Simulation summary

| compound | case | theory | remark | result |
|---|---|---|---|---|
| pristine Cu(100) | reaction Ru(EtCp)2 → C14H17Ru* + H* (by C-H scission; Ru(EtCp)2 = bis(ethylcyclopentadienyl)ruthenium), A = 1.01 nm² per cell | r2SCAN+rVV10 | this method missed its lab check on barriers; crowded by its periodic images | activation barrier (from the adsorbed state) 1.08 eV |
| amorphous SiO2 with 4.1 OH per nm² | bis(ethylcyclopentadienyl)ruthenium adsorbed on a full inhibitor layer of phenylphosphonic acid (bound by PhPO3H2 + OH* → PC6H6O3* + H2O; 3.4 per nm²), less one molecule per cell,, 1.45 nm² cell, gas at 10 Pa | transition-state theory on optB88-vdW//r2SCAN+rVV10 | not checked against measurements; one patch of a glass that a learned potential made; the slab has a lower form; with estimated vibrations | log10 of the equilibrium fractional coverage by the intact molecule, ignoring reactions (250 °C) -5.2 |
| bare NiSi(010) slab cut from the Pnma cell with b as its shortest edge | MoO2Cl2 adsorbed, cell footprint 1.13 nm², gas pressure set to 10 Pa | transition-state theory on r2SCAN+rVV10 | not checked against measurements; a structure isn't fully relaxed; includes a rearrangement of the surface; the adsorbed molecule has a nearly broken bond; the slab has a lower form | log10 of the equilibrium fractional coverage by the intact molecule, ignoring reactions (250 °C) 0.0 |
| pristine Ru(0001) | bis(ethylcyclopentadienyl)ruthenium adsorbed on a full inhibitor layer of (3-aminopropyl)triethoxysilane (bound by APTES → SiC9H22NO3* + ½ H2; 1.3 per nm²), cell footprint 1.57 nm², gas pressure set to 10 Pa | transition-state theory on r2SCAN+rVV10 | not checked against measurements; with estimated vibrations | log10 of the equilibrium fractional coverage by the intact molecule, ignoring reactions (250 °C) -5.7 |
| amorphous HfO2 with 6.7 OH per nm² | reaction Hf(NMe2)4 → HfC8H24N4(H)* (in which the surface's O-H bond parts, with what it took from the surface in brackets; Hf(NMe2)4 = tetrakis(dimethylamido)hafnium) at a full inhibitor layer of p-toluidine (bound by toluidine + OH* → C7H8N* + H2O; 4.2 per nm²), less one molecule per cell,, 1.19 nm² cell, gas at 10 Pa | transition-state theory on ωB97M-V//r2SCAN+rVV10 | not checked against measurements; one patch of a glass that a learned potential made; the product can fall back, so it assumes a further step that takes 1 s; with estimated vibrations | log10 of the net rate per site in s⁻¹, ignoring competing reactions (150 °C) -10.9; log10 of the net rate per site in s⁻¹, ignoring competing reactions (250 °C) -12.8; log10 of the net rate per site in s⁻¹, ignoring competing reactions (350 °C) -14.1 |
| AlN(0001) with every outermost Al atom capped, 75% by NH2 and 25% by NH3 | reaction N-H* + MoO2Br2 → N-MoO2Br* + HBr, A = 1.00 nm² per cell | optB88-vdW//r2SCAN+rVV10 | not checked against measurements; the polar slab has an unscreened field | reaction energy (from the separated reactants to the separated products, with the surface annealed) -0.23 eV |
| amorphous WO3 with 4.1 OH per nm² (a model of tungsten's native oxide), carrying the product of O-H* + Mo(NtBu)2(NMe2)2 → O-Mo(NtBu)2(NMe2)* + HNMe2 | H2 adsorbed, A = 1.46 nm² per cell | HSE06-D3(BJ)//r2SCAN+rVV10 | not checked against measurements; one patch of a glass that a learned potential made; the precursor's own reaction is doubtful | molecular adsorption energy (negative if bound) -0.07 eV |
| bare Ru(0001) versus α-cristobalite SiO2(101) with 4.9 Cl per nm² | initial uptake of bis(cyclopentadienyl)ruthenium with no inhibitor, at 10 Pa precursor | transition-state theory on rev-vdW-DF2//r2SCAN+rVV10 (no better than guessing on published processes) | this method missed its lab check on sticking probabilities; first steps on ideal surfaces, not a film's selectivity; the limits are for a further step that takes 1 s or no time; this approach missed its lab check on selectivity; uptake on Ru(0001) may be too high | lower limit of log10 of the uptake rate on Ru(0001) over that on chlorinated cristobalite (150 °C) 70.1; lower limit of log10 of the uptake rate on Ru(0001) over that on chlorinated cristobalite (250 °C) 57.6; lower limit of log10 of the uptake rate on Ru(0001) over that on chlorinated cristobalite (350 °C) 49.1; upper limit of log10 of the uptake rate on Ru(0001) over that on chlorinated cristobalite (150 °C) 75.4; upper limit of log10 of the uptake rate on Ru(0001) over that on chlorinated cristobalite (250 °C) 64.1; upper limit of log10 of the uptake rate on Ru(0001) over that on chlorinated cristobalite (350 °C) 56.4 |